SiC (space group P6$_{3}$mc), nickel interstitial at an a-type edge dislocation threading along [0001], 4H polytype, Burgers vector 1/3⟨11-20⟩, line along [0001], glide plane (1-100), lowest core structure found, one defect per 10.1 Å of line | DFT-r2SCAN (remark: this method missed its lab check in Si; the clean core has a lower form, which was corrected for; may not be converged with the cell's size; a better reconstructed core would probably bind less) | binding energy to the dislocation (positive if they attract, charge 0) 6.63 eV